When a (010) thin film of FeCoSi (about 7 Å thick, with rhodium in place of the outermost cobalt) is calculated with r2SCAN meta-GGA (remark: doubtful), the net magnetic moment μ is 1.13 μB per atom.